DFT results

1. Fe5Co3Pt2 [P4/mmm]: r2SCAN meta-GGA (remark: without LO-TO splitting) highest-frequency Γ mode without LO–TO splitting 299 cm⁻¹